Computed values

crystal & system & functional & remark & in vacuo electronic energy contribution to the free energy of activation at 25 °C [kJ/mol] & continuum solvation contribution to the Gibbs energy of activation at 25 °C [kJ/mol] & zero-point component ΔE$_{ZPE}$ of the Gibbs activation energy at 25 °C [kJ/mol] & thermal enthalpy part of the Gibbs energy barrier at 25 °C [kJ/mol] & ΔG‡ − ΔH‡ at 25 °C (entropic term, −TΔS‡) [kJ/mol] \\
\hline
the aqueous cleavage of the Ti-O bond of TiF3-OTi(OH)3 (a cluster model of TiO2) by acid hydrolysis with H3O⁺ & 3 further explicit waters, etchant at 1 mol/L, hydrolysis & ωB97M-V/SMD//B3LYP-D4 & this method missed its lab check; the metal has fewer neighbors than in many solids, so may react far more easily than its film; the metal may hold too few waters; ωB97M-V's barriers on metals are below measured ones; forms with a further bridge, which can be much lower, were left out & 138.3 & -77.3 & -5.3 & -0.2 & -2.4 \\
the aqueous cleavage of the Si-O bond of Si(OH)2-O in the ring Si(OH)2O(SiH2O) (a cluster model of strained SiO2) by H2F3⁻ & 3 further explicit waters, etchant at 1 mol/L, associative path & ωB97M-V/SMD//B3LYP-D4 & this method missed its lab check & -100.3 & 55.8 & 9.4 & -3.1 & 61.5 \\
Si–O scission in Si(OH)$_2$F-OH by H$_2$PO$_4$⁻(aq) & associative pathway, 3 additional explicit waters, etchant concentration 1 mol/L & ωB97M-V/SMD//B3LYP-D4 & this method missed its lab check & 78.4 & -36.2 & -10.8 & -0.1 & 0.3 \\
Ge–Ge bond-breaking reaction between water and GeH(GeH$_3$)$_2$-GeH$_3$ (a cluster representing germanium) under aqueous conditions with H$_3$PO$_4$ as the assisting species & 3 extra explicit H2O, [etchant] = 1 M, direct route, no adduct & ωB97M-V/SMD//B3LYP-D4 & this method missed its lab check; rough, as its top isn't a saddle; ωB97M-V's barriers for Ge and SiGe are far above those from measured etch rates & 212.0 & -77.2 & -4.4 & 4.0 & 47.0 \\